Computed values

InBNP (P3m1), -1.6% biaxial strain in the (0001) plane by DFT-PBEsol -> lowest Γ-point phonon frequency excluding acoustic modes (imaginary reported as negative) 127.0 cm⁻¹
LaScAl2O6 (I-42m) by DFT-PBEsol -> lowest Γ-point phonon frequency excluding acoustic modes (imaginary reported as negative) -208.5 cm⁻¹
Cu2InSn (P4/mmm) by PET-OMat-S (machine-learned potential) (remark: doubtful: it relaxed to a cell whose proportions differ from the given one's by over 8%) -> lowest Γ-point phonon frequency excluding acoustic modes (imaginary reported as negative) -44.12 cm⁻¹
hexagonal-diamond Ge (P63/mmc), +3% uniaxial strain along [11-20] by PET-OMAD-S (machine-learned potential) -> lowest Γ-point phonon frequency excluding acoustic modes (imaginary reported as negative) 58.15 cm⁻¹
rhombohedral Sr₂CaGa₃Ge₃H₃ (R3, rhombohedral) by DFT-r2SCAN -> lowest Γ-point phonon frequency excluding acoustic modes (imaginary reported as negative) 91.29 cm⁻¹
rhombohedral Rh₄PbAs (R-3m, rhombohedral) by PET-OMat-S (machine-learned potential) -> lowest Γ-point phonon frequency excluding acoustic modes (imaginary reported as negative) 69.13 cm⁻¹
rhombohedral ordered Cd₀.₅Zn₀.₅S (R3m, rhombohedral), (10-10)-plane biaxial strain: -1.5%, cell clamped out of plane by DFT-PBEsol -> lowest Γ-point phonon frequency excluding acoustic modes (imaginary reported as negative) 46.40 cm⁻¹
InGaTe2 (P4/mmm) by SevenNet-l3i5 (machine-learned potential) -> lowest Γ-point phonon frequency excluding acoustic modes (imaginary reported as negative) 31.14 cm⁻¹
monoclinic WTi₂Se₆ (C2/m, monoclinic) by GFN1-xTB (tight binding) (remark: doubtful: it relaxed to a cell whose proportions differ from the given one's by over 8%) -> lowest Γ-point phonon frequency excluding acoustic modes (imaginary reported as negative) -54.46 cm⁻¹
wurtzite BP (P63mc), +3% uniaxial strain along [11-20] by DFT (LDA) -> lowest Γ-point phonon frequency excluding acoustic modes (imaginary reported as negative) 210.3 cm⁻¹
chalcopyrite AgGaS2 (I-42d), started as I-42d by DFT-PBE -> lowest Γ-point phonon frequency excluding acoustic modes (imaginary reported as negative) 34.96 cm⁻¹
orthorhombic CdHgPBr (Pmm2, orthorhombic), +1.5% uniaxial deformation along [010], cell otherwise fixed by MACE-MPA-0 (machine-learned potential) -> lowest Γ-point phonon frequency excluding acoustic modes (imaginary reported as negative) 48.06 cm⁻¹
monoclinic Pd₃Ni₅Si₈ (Pm, monoclinic) by MACE-MPA-0 (machine-learned potential) -> lowest Γ-point phonon frequency excluding acoustic modes (imaginary reported as negative) 99.69 cm⁻¹
trigonal ordered W₀.₅Mo₀.₅SSe (P3m1, trigonal), biaxial ε∥ = +3%, (0001) plane by PBE+D3(BJ) -> lowest Γ-point phonon frequency excluding acoustic modes (imaginary reported as negative) 27.86 cm⁻¹
orthorhombic BN (boron nitride) (Fmm2, orthorhombic), biaxial ε∥ = +1.5%, (010) plane by GFN1-xTB (tight binding) -> lowest Γ-point phonon frequency excluding acoustic modes (imaginary reported as negative) 649.2 cm⁻¹
AlB2N2P (Cm), -1.5% uniaxial strain along [001], other dimensions held by PET-MAD-S 1.6+D3(BJ) (machine-learned potential) -> lowest Γ-point phonon frequency excluding acoustic modes (imaginary reported as negative) 176.3 cm⁻¹
bulk Janus 3R-MoSSe, biaxial ε∥ = -2%, (0001) plane by PBE+D3(BJ) -> lowest Γ-point phonon frequency excluding acoustic modes (imaginary reported as negative) 208.3 cm⁻¹, mean clamped-ion dielectric constant 13.77, mean long-wavelength refractive index 3.711
ideal β-cristobalite silica by Vashishta (force field) -> lowest Γ-point phonon frequency excluding acoustic modes (imaginary reported as negative) -149.0 cm⁻¹
HfNbO4 (R-3m) by DFT-PBE -> lowest Γ-point phonon frequency excluding acoustic modes (imaginary reported as negative) 93.56 cm⁻¹
orthorhombic ordered HgS₀.₅Se₀.₂₅Te₀.₂₅ (Pmmm, orthorhombic) by SevenNet-0 (machine-learned potential) -> lowest Γ-point phonon frequency excluding acoustic modes (imaginary reported as negative) -162.8 cm⁻¹
monoclinic ZnSnO₃ (zinc metastannate) (C2/m, monoclinic) by rigid-ion Morse (force field) -> lowest Γ-point phonon frequency excluding acoustic modes (imaginary reported as negative) 96.50 cm⁻¹
La4Mn3FeSi4 (Pmm2) by PET-OMat-S (machine-learned potential) -> lowest Γ-point phonon frequency excluding acoustic modes (imaginary reported as negative) 72.71 cm⁻¹
cubic OsGe (P2₁3, cubic), biaxial ε∥ = +1.6%, (111) plane by DFT-PBEsol -> lowest Γ-point phonon frequency excluding acoustic modes (imaginary reported as negative) 93.32 cm⁻¹
cubic Cs₂GeI₆ (Fm-3m, cubic) by DFT-PBE -> lowest Γ-point phonon frequency excluding acoustic modes (imaginary reported as negative) 12.96 cm⁻¹
rhombohedral ordered AlAs₀.₅Sb₀.₅ (R3m, rhombohedral), biaxial ε∥ = +0.8%, (10-10) plane by MACE-MPA-0+D3(BJ) (machine-learned potential) -> lowest Γ-point phonon frequency excluding acoustic modes (imaginary reported as negative) 59.97 cm⁻¹
MnNiCo6 (P4/mmm) by MEAM (force field) -> lowest Γ-point phonon frequency excluding acoustic modes (imaginary reported as negative) 140.3 cm⁻¹
rhombohedral AgLiTaNbO₆ (R3, rhombohedral) by SevenNet-l3i5+D3(BJ) (machine-learned potential) -> lowest Γ-point phonon frequency excluding acoustic modes (imaginary reported as negative) 80.13 cm⁻¹
rhombohedral ordered AlP₀.₅As₀.₂₅Sb₀.₂₅ (R3m, rhombohedral) by MACE-MPA-0 (machine-learned potential) -> lowest Γ-point phonon frequency excluding acoustic modes (imaginary reported as negative) 53.86 cm⁻¹
scheelite strontium tungstate, P = 8 GPa by PET-OMAD-S (machine-learned potential) -> lowest Γ-point phonon frequency excluding acoustic modes (imaginary reported as negative) 54.60 cm⁻¹
hexagonal AlAs (aluminum arsenide) (P6₃/mmc, hexagonal) by rev-vdW-DF2 -> lowest Γ-point phonon frequency excluding acoustic modes (imaginary reported as negative) -129.6 cm⁻¹
tetragonal ordered Ga₀.₅Al₀.₅P₀.₂₅As₀.₇₅ (P-4m2, tetragonal), (001)-plane biaxial strain: +1%, cell clamped out of plane by DFT-PBEsol -> lowest Γ-point phonon frequency excluding acoustic modes (imaginary reported as negative) 70.61 cm⁻¹
rhombohedral Sb₂STe₂ (R3m, rhombohedral) by PBE+D3 -> lowest Γ-point phonon frequency excluding acoustic modes (imaginary reported as negative) 50.47 cm⁻¹